DFT results

Task: estimate the rev-vdW-DF2 result for the band of the O-H stretch of hydrogen-bonded OH bonded to Si (the 3rd highest in wavenumber of 4 such; one mode per cell) at the reacting site before the step Si-O-H* + HfCl4 → Si-O-HfCl3* + HCl (earlier: SiCl4 binds at O-H and loses Cl as HCl, then H2O replaces the grafted group's Cl with OH, releasing HCl (three times)) on α-cristobalite SiO2(101) with 4.9 single silanols per nm² (1.6 nm² cell).
Answer: mean length of the stretching bonds 0.992 Å